* clean tungsten (110) surface, reaction Mo(PhEt)2 → C16H19Mo* + H* (by C-H scission; Mo(PhEt)2 = bis(ethylbenzene)molybdenum) at a full inhibitor layer of acetic acid (bound by AcOH → C2H3O2* + ½ H2; 7.4 per nm²), cell footprint 1.48 nm², gas pressure set to 10 Pa: transition-state theory on r²SCAN+rVV10 (remark: not checked against measurements; a structure isn't fully relaxed; from a constrained structure, not a true saddle; the inhibitors move aside, over an unknown barrier; with estimated vibrations) log10(ν / s⁻¹) of the reaction out of the adsorbed state at 250 °C 11.6, log10 of the rate constant from the adsorbed state in s⁻¹ at 250 °C -34.0
* clean ruthenium (0001) surface, reaction [C4H7O]* + Hf(OtBu)4 → OtBu* + [C4H7O]Hf(OtBu)3* (Hf(OtBu)4 = tetrakis(tert-butoxo)hafnium) at a full inhibitor layer of butanal (bound by butanal → C4H7O* + ½ H2; 3.8 per nm²), less one molecule per cell,, cell footprint 1.57 nm², gas pressure set to 10 Pa: transition-state theory on r²SCAN+rVV10 (remark: not checked against measurements; with estimated vibrations) log10(ν / s⁻¹) of the reaction out of the adsorbed state at 250 °C 11.8, log10 of the rate constant from the adsorbed state in s⁻¹ at 250 °C -9.6
* amorphous SiO2 with 4.1 OH per nm², reaction toluidine → C7H8N* + H* (by N-H scission, opening one of the surface's Si-O bonds; toluidine = p-toluidine), 1.45 nm² cell, gas at 10 Pa: transition-state theory on r²SCAN+rVV10 (remark: this method missed its lab check on sticking probabilities; one patch of a glass that a learned potential made; the slab has a lower form; with estimated vibrations) log10(ν / s⁻¹) of the reaction out of the adsorbed state at 250 °C 12.2, log10 of the rate constant from the adsorbed state in s⁻¹ at 250 °C -1.0
* amorphous Al$_2$O$_3$ film surface with an areal OH density of 7.2/nm², reaction O-H* + Mo(MeCp)(CO)2(NO) → O-Mo(CO)2(NO)* + MeCpH (Mo(MeCp)(CO)2(NO) = dicarbonyl(methylcyclopentadienyl)(nitrosyl)molybdenum) at a full inhibitor layer of bis(dimethylamino)dimethylsilane (bound by SiMe2(NMe2)2 + H* → SiC4H12N* + C2H7N; 1.8 per nm²), cell footprint 1.11 nm², gas pressure set to 10 Pa: transition-state theory on r²SCAN+rVV10 (remark: not checked against measurements; an unconfirmed saddle; one patch of a glass that a learned potential made; the slab has a lower form; with estimated vibrations) log10(ν / s⁻¹) of the reaction out of the adsorbed state at 250 °C 11.7, log10 of the rate constant from the adsorbed state in s⁻¹ at 250 °C -9.0
* β-Si$_3$N$_4$(0001) with surface group densities of 6.0 nm⁻² (OH) and 6.0 nm⁻² (NH), reaction BuSH → SBu* + H* (by S-H scission, opening one of the surface's Si-N bonds; BuSH = butanethiol), cell footprint 1.50 nm², gas pressure set to 10 Pa: transition-state theory on r²SCAN+rVV10 (remark: this method missed its lab check on sticking probabilities; a higher saddle may lie on the way; a lower path may exist; the slab has a lower form; with estimated vibrations) log10(ν / s⁻¹) of the reaction out of the adsorbed state at 250 °C 11.1, log10 of the rate constant from the adsorbed state in s⁻¹ at 250 °C -11.9
* amorphous HfO2 with 6.7 OH per nm², reaction O-H* + Ru(tmm)(CO)3 → O-Ru(CO)3(tmm·H)* (Ru(tmm)(CO)3 = tricarbonyl(trimethylenemethane)ruthenium) at a full inhibitor layer of acetic acid (bound by AcOH + OH* → C2H3O2* + H2O; 6.7 per nm²), less one molecule per cell,, 1.19 nm² cell, gas at 10 Pa: transition-state theory on r²SCAN+rVV10 (remark: not checked against measurements; a surface atom is drawn up, over an unknown barrier; an unconfirmed saddle; one patch of a glass that a learned potential made; with estimated vibrations) log10(ν / s⁻¹) of the reaction out of the adsorbed state at 250 °C 11.9, log10 of the rate constant from the adsorbed state in s⁻¹ at 250 °C -1.8
* bare TiN(100), reaction Mo(PhEt)2 → C16H19Mo* + H* (by C-H scission, on the surface's metal atoms; Mo(PhEt)2 = bis(ethylbenzene)molybdenum) at a full inhibitor layer of trimethoxy(propyl)silane (bound by Si(nPr)(OMe)3 → SiC5H13O2* + CH3O*; 1.7 per nm²), 1.78 nm² cell, gas at 10 Pa: transition-state theory on r²SCAN+rVV10 (remark: not checked against measurements; an unconfirmed saddle; with estimated vibrations) log10(ν / s⁻¹) of the reaction out of the adsorbed state at 250 °C 12.8, log10 of the rate constant from the adsorbed state in s⁻¹ at 250 °C -6.7
* clean copper (111) surface, reaction HfCp(NMe2)3 → C11H22HfN3* + H* (by C-H scission; HfCp(NMe2)3 = (cyclopentadienyl)tris(dimethylamido)hafnium) at a full inhibitor layer of butylamine (bound by BuNH2 → C4H10N* + ½ H2; 6.1 per nm²), cell footprint 1.48 nm², gas pressure set to 10 Pa: transition-state theory on r²SCAN+rVV10 (remark: not checked against measurements; a surface atom is drawn up, over an unknown barrier; from a constrained structure, not a true saddle; with estimated vibrations) log10(ν / s⁻¹) of the reaction out of the adsorbed state at 250 °C 12.7, log10 of the rate constant from the adsorbed state in s⁻¹ at 250 °C -29.4